When triclinic C16H14F6N4O6S2Te2 (P-1) is calculated with r2SCAN+rVV10, the electron effective mass is 3.60 m_e.
When tetragonal Cs2SrPbBr6 (P4/mmm) is calculated with r2SCAN+rVV10 shifted to the HSE06 gap, the refractive index at 589 nm (across c) is 1.99 and the refractive index at 589 nm (along c) is 1.87.
When hexagonal PdAuO2 (P63/mmc) is calculated with r²SCAN, the states at the Fermi level is 0.33 per eV per atom.
We ran r²SCAN on Nb3ZnC2 (P63/mmc) (remark: metallic, and in good metals electrons carry most of the heat) and found that its bulk over shear modulus is 1.56, its longitudinal sound speed is 6.91 km/s, its transverse sound speed is 4.06 km/s, its mean sound speed is 4.50 km/s, its Debye temperature is 563 K and its minimum lattice thermal conductivity is 1.5 W/(m K).
We ran r²SCAN on triclinic Li6Ir2O7 (P-1) and found that its distance to the next valence band is 0.14 eV.
We ran r²SCAN on K2EuF6 (Immm) and found that its field gradient Vzz (K) is -1.13 ×10²¹ V/m², its field gradient's asymmetry (K) is 0.08, its quadrupole coupling size (K) is 1.65 MHz and its highest NQR line (K) is 0.826 MHz.
When tetragonal Ti2TaZn3 (P4/mmm) is calculated with r²SCAN, the magnetic moment is 0.0 μB/atom.
We ran r2SCAN+U on monoclinic Mn2Cr(PO4)3 (C2/c) and found that its field gradient Vzz (Mn) is -7.09 ×10²¹ V/m², its field gradient's asymmetry (Mn) is 0.48, its quadrupole coupling size (Mn) is 56.6 MHz, its highest NQR line (Mn) is 16.3 MHz, its field gradient Vzz (Cr) is -3.72 ×10²¹ V/m² and its field gradient's asymmetry (Cr) is 0.57.